r2SCAN gives osbornite (titanium mononitride) a density of states N(E) averaged over approximately E$_{F}$ ± 0.2 eV of 0.407 states/eV per atom and a mean carrier speed at the Fermi energy of 7.337 10⁵ m/s.
PBE gives HfTiGe$_{2}$ (space group Pmma, No. 51) (under biaxial strain of -1.5% in the (001) plane) a density of states N(E) averaged over approximately E$_{F}$ ± 0.2 eV of 0.482 states/eV per atom, a strain energy of 7.215 meV atom⁻¹ and a mean biaxial stress (tension positive) of -4.335 GPa.
MS2 predicts that lanthanum dihydride (space group Fm-3m, No. 225) (using the LuH$_{2}$ cell parameters) has a density of states N(E) averaged over approximately E$_{F}$ ± 0.2 eV of 0.217 states/eV per atom and a mean carrier speed at the Fermi energy of 7.219 10⁵ m/s.
LDA gives copper(II) oxide (space group P4$_{2}$/mmc, No. 131) a density of states N(E) averaged over approximately E$_{F}$ ± 0.2 eV of 0.531 states/eV per atom and a mean carrier speed at the Fermi energy of 3.128 10⁵ m/s.